niobium titanium molybdenum boride NbTi2MoB4 in Amm2, on the lattice of NbW2MoB4
functional: hybrid DFT (HSE06)
mean density of states in a window of roughly ±0.2 eV centred on EF: 0.239 states/eV per atom

intermetallic LaLiBi2 in P4/nmm, on the lattice of LaPdBi2
functional: r2SCAN+SOC
mean density of states in a window of roughly ±0.2 eV centred on EF: 0.304 states/eV per atom